DFT results

SrRh6SiSb3 in P-6m2; DFT-r2SCAN; CIELAB lightness: 77; redness (a*): 0.00; CIE b*: -2; metric chroma C*_ab: 2
ScMgAgAl in F-43m; DFT-r2SCAN; CIELAB lightness: 74; redness (a*): 4; CIE b*: 7; metric chroma C*_ab: 8
MnCuAu2 in Fm-3m; DFT-r2SCAN; CIELAB lightness: 82; redness (a*): 3; CIE b*: 2; metric chroma C*_ab: 4
Cu4Au in Immm; DFT-r2SCAN; CIELAB lightness: 85; redness (a*): 1; CIE b*: 7; metric chroma C*_ab: 7
TaNiAu in Imm2; DFT-r2SCAN; CIELAB lightness: 76; redness (a*): 0.00; CIE b*: -4; metric chroma C*_ab: 4
ScCoIrSi2 in I-4m2; DFT-r2SCAN; CIELAB lightness: 72; redness (a*): 10; CIE b*: -3; metric chroma C*_ab: 11
SrRhPtGe2 in I-4m2; DFT-r2SCAN; CIELAB lightness: 72; redness (a*): 1; CIE b*: 3; metric chroma C*_ab: 4
LiRuPdSi in F-43m; DFT-r2SCAN; CIELAB lightness: 77; redness (a*): -2; CIE b*: 5; metric chroma C*_ab: 6
Sc5Sb4Te in I4/m; r2SCAN+rVV10; CIELAB lightness: 71; redness (a*): -1; CIE b*: 0.00; metric chroma C*_ab: 1
La4C2Br5 in Immm; r2SCAN+rVV10; CIELAB lightness: 60; redness (a*): -6; CIE b*: 1; metric chroma C*_ab: 6
C24H24Cl6Sb in P-1; r2SCAN+rVV10; CIELAB lightness: 37; redness (a*): 15; CIE b*: -6; metric chroma C*_ab: 17
CuAmOTe in P4/nmm; DFT-r2SCAN; CIELAB lightness: 57; redness (a*): -3; CIE b*: -11; metric chroma C*_ab: 11